Calculated properties

- IrCoCdSi (space group P4mm), (110) surface, 4.0 Å film: PBEsol density of states N(E) averaged over approximately EF ± 0.2 eV 1.166 states/eV per atom, electron spin polarization in an energy window around EF -45.17 %, highest spin magnetic moment among all atomic sites 1.331 μ_B
- PdNi (space group P6̄m2), (112̄0) slab, film thickness 8.0 Å: PBEsol density of states N(E) averaged over approximately EF ± 0.2 eV 1.642 states/eV per atom, electron spin polarization in an energy window around EF -71.88 %, highest spin magnetic moment among all atomic sites 0.888 μ_B
- half-Heusler MnNiAs, (110) slab, film thickness 8.0 Å: r2SCAN density of states N(E) averaged over approximately EF ± 0.2 eV 0.403 states/eV per atom, electron spin polarization in an energy window around EF 62.41 %, highest spin magnetic moment among all atomic sites 4.094 μ_B
- rock-salt LaSe, (110) slab, film thickness 12.8 Å: r2SCAN density of states N(E) averaged over approximately EF ± 0.2 eV 0.531 states/eV per atom
- Pt₂Ni₃Cu, (001)-oriented film, thickness ≈ 12 Å, indexed as {101} in the underlying tetragonal cell, Co substituted for the outermost Ni: LDA density of states N(E) averaged over approximately EF ± 0.2 eV 1.333 states/eV per atom, electron spin polarization in an energy window around EF -49.56 %, highest spin magnetic moment among all atomic sites 1.789 μ_B
- Mg₄PdZn (space group C2/m), (100) slab, film thickness 20.2 Å: PBE density of states N(E) averaged over approximately EF ± 0.2 eV 0.354 states/eV per atom
- C14 HfAl2 (space group P63/mmc), (10-10) surface, 13.5 Å film: PBEsol density of states N(E) averaged over approximately EF ± 0.2 eV 0.450 states/eV per atom
- TiIrO₄ (space group Cmmm), (010) slab, film thickness 12.9 Å: PBEsol density of states N(E) averaged over approximately EF ± 0.2 eV 0.476 states/eV per atom
- InGa (space group Pm3̄m), (110) slab, film thickness 12.5 Å: LDA (remark: doubtful) density of states N(E) averaged over approximately EF ± 0.2 eV 0.506 states/eV per atom
- YCd₂ (space group P6/mmm), (112̄0) slab, film thickness 7.4 Å: PBE density of states N(E) averaged over approximately EF ± 0.2 eV 1.238 states/eV per atom
- PdNiGe₂, (100)-oriented film, approximately 9 Å thick, indexed in the ordered unit cell, with Pt on the outermost Ni sites: PBEsol density of states N(E) averaged over approximately EF ± 0.2 eV 0.451 states/eV per atom
- PbGeCSi (space group R3m): PBE density of states N(E) averaged over approximately EF ± 0.2 eV 0.091 states/eV per atom
- Au3In2Ga4 (space group P-3m1), (10-10) surface, 7.7 Å film: PBE density of states N(E) averaged over approximately EF ± 0.2 eV 0.449 states/eV per atom
- α-NiS (space group P63/mmc), (10-10) surface, 11.9 Å film: PBE density of states N(E) averaged over approximately EF ± 0.2 eV 0.728 states/eV per atom
- WVO4 (space group Cmmm), (010) surface, 13.5 Å film: PBE density of states N(E) averaged over approximately EF ± 0.2 eV 0.580 states/eV per atom
- L12 PdPt₃: PBE density of states N(E) averaged over approximately EF ± 0.2 eV 1.819 states/eV per atom, average vF 3.069 10⁵ m/s